We ran transition-state theory on HSE06-D3(BJ)//r2SCAN+rVV10 (no better than guessing on published processes) on the initial uptake of tetrakis(dimethylamido)hafnium after the inhibitor butanethiol (100 Pa; a layer with a one-molecule gap in each cell wherever it stays) on Si0.5Ge0.5(100)-(2×1), with one H on each dimer atom versus amorphous HfO2 with 6.7 OH per nm² (precursor supplied at 10 Pa) (remark: r2SCAN+rVV10 missed its lab check on sticking probabilities; first steps on ideal surfaces, not a film's selectivity; one patch of a glass that a learned potential made; this approach missed its lab check on selectivity; uptake on H-terminated SiGe may be too low; uptake on HfO2 is rough) and found that its log10 of the uptake rate on H-terminated SiGe over that on HfO2 (150 °C) is -1.6 and its log10 of the uptake rate on H-terminated SiGe over that on HfO2 (250 °C) is -2.3.